First-principles data

Formula; Symmetry; Method; Result
Ta14Pt; P42/mnm; r²SCAN; "smallest tantalum–tantalum separation d_min 2.62 Å; nearest-neighbour bond length d(Ta–Pt) 2.70 Å"
cesium mercury manganese bromide (Cs3HgMn2Br9); R3m, #160; r2SCAN+U+rVV10; "nearest-neighbour bond length d(Mn–Br) 2.66 Å; nearest-neighbour bond length d(Hg–Br) 2.77 Å; nearest-neighbour bond length d(Cs–Br) 3.82 Å"
Zr2TaRh3 intermetallic; Immm, #71; r²SCAN; "nearest-neighbour bond length d(Ta–Rh) 2.63 Å; nearest-neighbour bond length d(Zr–Rh) 2.76 Å"
SiP2O7; P63/m, #176; r²SCAN; "nearest-neighbour bond length d(P–O) 1.51 Å; nearest-neighbour bond length d(Si–O) 1.77 Å"
yttrium nickel iridium silicide (Y2NiIrSi4); Amm2, #38; r²SCAN; "nearest-neighbour bond length d(Ni–Si) 2.23 Å; nearest-neighbour bond length d(Ir–Si) 2.34 Å; nearest-neighbour bond length d(Y–Si) 3.03 Å"
sodium lithium chromium bromide (Na2LiCrBr6); R3, #146; r2SCAN+U+rVV10; "nearest-neighbour bond length d(Cr–Br) 2.53 Å; nearest-neighbour bond length d(Li–Br) 2.65 Å; nearest-neighbour bond length d(Na–Br) 2.85 Å"
Y2SbH3; C2/m, #12; r²SCAN; "nearest-neighbour bond length d(Y–H) 2.13 Å; smallest hydrogen–hydrogen separation d_min 2.15 Å; nearest-neighbour bond length d(Y–Sb) 3.10 Å"
BaLaMn2S5; P4/mmm; r²SCAN; "nearest-neighbour bond length d(Mn–S) 2.34 Å; nearest-neighbour bond length d(La–S) 2.99 Å; nearest-neighbour bond length d(Ba–S) 3.36 Å"